[DFT-PBEsol] GaAl2BAs4 [Pm], point defect Si_B, 1 in 4 (remark: doubtful): net spin moment of the cell = 0.272 μB, largest spin moment on one atom = 0.029 μB
[DFT-PBEsol] Mg2CdZnTe4 [P3m1], In substituting for Zn, 1 in 4 (remark: doubtful: the moment doesn't fit the electron count, so bands are partly filled on this k-mesh): net spin moment of the cell = 0.667 μB, largest spin moment on one atom = 0.152 μB
[rev-vdW-DF2] paraelectric SbSI [Pnma], point defect Si_Sb, 1 in 8: net spin moment of the cell = 0.999 μB, largest spin moment on one atom = 0.225 μB
[DFT-PBEsol] In4P3As [I-42m], Ge substituting for P (site 1 of 2), 1 in 12 (remark: doubtful): net spin moment of the cell = 0.258 μB, largest spin moment on one atom = 0.029 μB
[PBE+D3(BJ)] HfSnS2Se2 [P3m1], neutral point defect v_S (next to 3 Hf), 24-atom cell (remark: doubtful: the moment doesn't fit the electron count, so bands are partly filled on this k-mesh): net spin moment of the cell = 1.137 μB, largest spin moment on one atom = 0.154 μB
[DFT-PBEsol] monoclinic HfO2 [P21/c], point defect N_O (4-fold site), 12.5% N: net spin moment of the cell = 1 μB, largest spin moment on one atom = 0.240 μB
[DFT-PBEsol] stannite-type Cu2FeSnSe4, neutral point defect C_i, 32-atom cell (remark: doubtful): net spin moment of the cell = 1.691 μB
[DFT-PBEsol] CaSrF4 [R-3m], neutral F vacancy (10-fold site), 24-atom cell: net spin moment of the cell = 1 μB, largest spin moment on one atom = 0.041 μB
[DFT (r2SCAN)] Ga3Nb3N8 [Pm], Sn substituting for Ga (site 2 of 3), 1 in 6 (remark: doubtful): net spin moment of the cell = 0.481 μB, largest spin moment on one atom = 0.190 μB
[MS2] Ti2Si3C5 [P3m1], point defect Sc_Ti (site 1 of 2), 1 in 6: net spin moment of the cell = 0.920 μB, largest spin moment on one atom = 0.100 μB
[DFT-PBEsol] LaBi2FeO6 [R3], Ge substituting for Bi (6-fold site), 1 in 6: net spin moment of the cell = 14 μB, largest spin moment on one atom = 3.674 μB
[WC] InAlN2 [P3m1], neutral In vacancy (site 3 of 3), 36-atom cell (remark: doubtful: the moment doesn't fit the electron count, so bands are partly filled on this k-mesh): net spin moment of the cell = 2.704 μB, largest spin moment on one atom = 0.615 μB
[DFT-PBE] Zr2GeSiO8 [P-4m2], point defect Sb_Zr, 1 in 4: net spin moment of the cell = 1 μB, largest spin moment on one atom = 0.181 μB
[DFT-PBEsol] SnSi5C6 [P3m1], neutral point defect C_i, 36-atom cell: net spin moment of the cell = 2 μB, largest spin moment on one atom = 0.348 μB
[DFT-PBE] Al3PAs2 [I-4m2], neutral point defect v_As, 54-atom cell (remark: doubtful: the moment doesn't fit the electron count, so bands are partly filled on this k-mesh): net spin moment of the cell = 0.555 μB, largest spin moment on one atom = 0.026 μB
[DFT (LDA)] Sn3S5Se [P3m1], point defect As_S (site 5 of 5), 1 in 20: net spin moment of the cell = 0.944 μB, largest spin moment on one atom = 0.162 μB
[DFT-PBEsol] half-Heusler TiNiSn, neutral point defect v_Ti, 24-atom cell (remark: doubtful): net spin moment of the cell = 0.487 μB, largest spin moment on one atom = 0.041 μB
[DFT-PBE] monteponite (CdO), neutral point defect v_Cd, 32-atom cell: net spin moment of the cell = 2.074 μB, largest spin moment on one atom = 0.152 μB
[r²SCAN+D4] kyanite (Al2SiO5) [P-1], neutral Al vacancy (site 4 of 4), 32-atom cell: net spin moment of the cell = 3 μB, largest spin moment on one atom = 0.601 μB
[DFT-PBE] ZrTi3O8 [C222], Nb substituting for Ti (site 1 of 2), 1 in 9 (remark: doubtful): net spin moment of the cell = 0.333 μB, largest spin moment on one atom = 0.049 μB
[DFT-PBE] Ba5SrO6 [C2/m], K substituting for Ba (site 1 of 3), 1 in 10 (remark: doubtful: the moment doesn't fit the electron count, so bands are partly filled on this k-mesh): net spin moment of the cell = 0.693 μB, largest spin moment on one atom = 0.103 μB
[PBE+D3] SbAsF6 [Pm], point defect Si_As, 1 in 4: net spin moment of the cell = 1 μB, largest spin moment on one atom = 0.666 μB
[WC] Ga3Al3P5As [P3m1], neutral point defect v_P (site 3 of 5), 36-atom cell (remark: doubtful: the moment doesn't fit the electron count, so bands are partly filled on this k-mesh): net spin moment of the cell = 0.871 μB, largest spin moment on one atom = 0.056 μB
[rev-vdW-DF2] WMo3S8 [Pmm2], Sb substituting for S (site 1 of 4), 1 in 16 (remark: doubtful: the moment doesn't fit the electron count, so bands are partly filled on this k-mesh): net spin moment of the cell = 0.866 μB, largest spin moment on one atom = 0.112 μB
[DFT-PBEsol] wurtzite AlN, neutral point defect Al_i, under +1% of biaxial strain in the (0001) plane, 36-atom cell (remark: doubtful): net spin moment of the cell = 0.926 μB
[optB86b-vdW+U] cubic SrTiO3, substitutional vanadium on the Ti site, 25% V: net spin moment of the cell = 1 μB, largest spin moment on one atom = 0.906 μB
[PBEsol+D3(BJ)] Cd3HgTe4 [P3m1], point defect Bi_Hg (site 1 of 2), 16.7% Bi (remark: doubtful): net spin moment of the cell = 0.080 μB, largest spin moment on one atom = 0.009 μB
[DFT (r2SCAN)] Ge5SiN8 [I-4], point defect Ga_Ge (site 2 of 2), 1 in 10: net spin moment of the cell = 0.999 μB, largest spin moment on one atom = 0.106 μB
[DFT-PBEsol] BaSrTi2O6 [I4mm], point defect Fe_Ti, 1 in 6 (remark: doubtful: the moment doesn't fit the electron count, so bands are partly filled on this k-mesh): net spin moment of the cell = 2.127 μB, largest spin moment on one atom = 1.763 μB
[DFT (r2SCAN)] Si3Ge3N8 [Pm], point defect In_Ge (site 2 of 3), 1 in 6 (remark: doubtful: the moment doesn't fit the electron count, so bands are partly filled on this k-mesh): net spin moment of the cell = 0.835 μB, largest spin moment on one atom = 0.208 μB
[DFT-PBE] LiBeAs [P4/nmm], neutral point defect v_As, 48-atom cell (remark: doubtful): net spin moment of the cell = 0.111 μB, largest spin moment on one atom = 0.004 μB
[DFT-PBE] Li3LaCSe [Cm], point defect P_Se, 1 in 4 (remark: doubtful): net spin moment of the cell = 0.453 μB, largest spin moment on one atom = 0.127 μB